Simulation summary

[r2SCAN] Rb₂ZrBr₆, thin film exposing the (111) face, approximately 12 Å thick, indexed in the ordered unit cell, with Cs on the outermost Rb sites: ionization energy = 6.42 eV
[r2SCAN] Li2PdI6, sheet: electron affinity = 5.49 eV